[PBEsol] monoclinic Hg₂ZnTe₃ in C2, neutral Zn on the Te site (4-fold site), under -2% of biaxial strain in the (100) plane (on the ordered crystal's own axes), 24-atom cell: avg. 1NN radial relaxation around the defect (+ outward, − inward) = -0.076 Å, greatest distance moved by any host atom = 0.236 Å
[PET-OMat-S (machine-learned potential)] AuCu3-type LaPb₃: E_f = -0.4 eV atom⁻¹; vs expt.: formation enthalpy = -49.18 kcal/mol (AuCu3 type, 298 K, DTA)
[vdW-DF2] trigonal Na₃Cl₂I in P3̄m1: calculated electronic band gap = 2.9 eV
[PBE] tetragonal ordered Sr₀.₅Ca₀.₅ in P4/mmm, (110) facet, 11.5 Å film: mean nearest-neighbour (NN) spacing = 3.980 Å, geometric slab thickness excluding atomic radii = 8.795 Å, min. internuclear distance = 3.917 Å